Calculated properties

## SiO2(101) (α-cristobalite, single SiOH: 4.9 nm⁻²), surface O atom (bonded to H and Si, and to Ta of the adsorbate; donating an H bond to O; 0.1 Å below the adsorbate-free surface's top heavy atom) beside the adsorbed product of the step O-H* + TaCl5 → O-TaCl4* + HCl, 0.61 nm⁻² coverage
r2SCAN+rVV10 results
remark: the product may have lower forms
bond length O-H: 0.98 Å
bond length O-Si: 1.68 Å
bond length O-Ta (to the adsorbate): 2.34 Å
hydrogen-bond length from H to its acceptor (donated to O): 2.11 Å